When a neutral Zn vacancy (VZn) in Rb2ZnGe (#63) (32 atoms per supercell, pure elements as reference) is calculated with MACE-MPA-0+D3(BJ) (machine-learned potential), the formation energy is 0.91 eV.
When Rb5CuBiSb (#160) is calculated with r²SCAN, the formation energy is -0.43 eV per atom.